rVV10 gives Ga5N4 (R-3m) a calculated energy gap of 0.00 eV.
PBEsol+D3(BJ) predicts that ordered Zn₀.₅Hg₀.₅Sn₀.₅Ge₀.₅P₂ (I-4) has an E_f of -0.06 eV per atom.
PBEsol predicts that LiCu₂BiS₄ (I-42m) (-1.5% biaxial strain parallel to (001)) has an electronic density of states near the Fermi level (within about 0.2 eV) of 0.474 states/eV per atom, an elastic strain energy of 1.519 meV per atom and a mean in-plane stress σ_∥ (positive = tensile) of -0.755 GPa.
PBEsol predicts that NbNi₂Si₃ (P-4m2) (with the lattice vectors of VNi₂Si₃) has an electronic density of states near the Fermi level (within about 0.2 eV) of 0.459 states/eV per atom.
PBEsol predicts that AgMgCuSe₂ (P2/c) has an electron band mass of 0.31 mₑ.
MS0 gives TiAuIn (F-43m) a hole effective mass m_h* harmonically averaged over directions of 0.904 mₑ.
PET-MAD-S 1.6 (machine-learned potential) predicts that NbV₂Si₆ (C222) has a V/N of 13.1 Å³/atom.
r2SCAN predicts that ScSbSe (I4/mmm) has a V/N of 23.1 Å³/atom.
MACE-MPA-0 (machine-learned potential) predicts that HgGeO₃ (R-3c) has a Debye temperature from elastic constants of 423.9 K.
HISS predicts that AgHg₂InSe₄ (I-42m) has a calculated energy gap of 0.77 eV.
HSE06 gives RhSbSe (P213) (at 10 GPa) an a-axis lattice constant of 6.047 Å, a ρ of 9.120 g/cm3, an avg. NN distance r_NN of 2.500 Å and an average of the 4 shortest interatomic distances from the Sb site of 2.554 Å. In the lab, RhSbSe (pyrite type, P213) at ambient pressure shows a = 6.176 Å (298 K, ordered) and a density of 8.56 g/cm³ (298 K, ordered, X-ray density).
PBEsol gives Si₅C (P3m1) (pressure: 2 GPa) a lowest q = 0 optical phonon frequency ν_opt (minus sign if imaginary) of 92.27 cm⁻¹.
vdW-DF2 predicts that InNbCu4 (F-43m) (remark: doubtful: a missing or small moment may come from starting with too little spin, or none) has a net magnetic moment μ of 0.00 μ_B/atom.
TM predicts that ordered Si₀.₅Ge₀.₁₂₅Sn₀.₃₇₅ (P-43m) has a V/N of 25.2 Å³/atom.
PET-OMat-S (machine-learned potential) predicts that ZrZnCu₄ (F-43m) has a lowest q = 0 optical phonon frequency ν_opt (minus sign if imaginary) of 93.48 cm⁻¹.
PBEsol gives LuAlSi₂O₇ (C2) an E_f of -3.09 eV per atom.
r2SCAN0 predicts that B5P3AsSb (R3m) has a calculated energy gap of 1.46 eV.
SCAN+rVV10 gives Ta₆Cd₃Ag (Amm2) (remark: doubtful: it includes the strain energy of another functional's geometry) an E_f of 0.16 eV per atom.
PBEsol predicts that Hf₂ZrTi₃N₆ (C2/m) (uniaxial [100] strain of +1.6%) (remark: without LO-TO splitting) has an ω_max(Γ) of 560 cm⁻¹.
HSE06 predicts that ordered Ti₀.₇₅Zr₀.₂₅Ru (Pmmm) has a V/N of 15.0 Å³/atom.
r2SCAN predicts that NiAs-type PtSn (P63/mmc) has a phonon-limited in-plane resistivity ρ_ab at 300 K of 6.165 μΩ cm, a 300 K lattice-scattering resistivity along c of 14.02 μΩ cm, an e-ph coupling constant of 0.367 and an electronic MFP λ_e (T = 300 K) of 14.46 nm.
optPBE-vdW gives ordered Cs₀.₅Rb₀.₂₅K₀.₂₅Cl (P2/m) an E_f of -2.19 eV per atom.
GFN1-xTB (tight binding) gives SnSi4Ge2C (Cm) (remark: without LO-TO splitting) an ω_max(Γ) of 620 cm⁻¹.
MACE-MPA-0 (machine-learned potential) gives Ta2PtAl3 (R-3m) a lowest q = 0 optical phonon frequency ν_opt (minus sign if imaginary) of 58.82 cm⁻¹.
PBEsol predicts that CaMgPd₂Ga₂ (P-3m1) has a compression modulus of 73 GPa.
LDA predicts that Ru₂Cu₂Co (Immm) (remark: doubtful: it includes the strain energy of another functional's geometry) has an E_f of 0.32 eV per atom.
PBEsol predicts that Ba3SrCa4Sb4 (Amm2) has a compression modulus of 33 GPa.
HSE06 gives Ti₂VIr₂CuGa₂ (P-4m2) a calculated energy gap of 0.00 eV.
PBEsol predicts that PdNiAgIn₂ (P3m1) (pressure: 4 GPa) has a calculated energy gap of 0.00 eV.
PBEsol gives monoclinic AlNbO4 (C2/m) (-1% biaxial strain in the (001) plane) a lowest q = 0 optical phonon frequency ν_opt (minus sign if imaginary) of 125.2 cm⁻¹, a mean electronic dielectric constant ε_∞ of 4.181 and a long-wavelength refractive index n_∞ averaged over polarisation directions of 2.045.
PBEsol predicts that TaW₂MoN₄ (Pmm2) has an electrical resistivity at 300 K of 34.3 μΩ cm.
PET-MAD-S 1.6 (machine-learned potential) predicts that RbCaAt₃ (P6₃/mmc) has a compression modulus of 10 GPa.